First-principles data

1. Ba2SrMgS4 in P2/m: GGA-PBEsol harmonic average of the effective mass of holes over crystal directions 0.506 m_e, shear modulus (VRH average) 27.08 GPa, isotropic Young's modulus in the Voigt–Reuss–Hill (VRH) scheme 69.29 GPa, VRH Poisson's ratio 0.280, isotropic aggregate V_P 4.702 km/s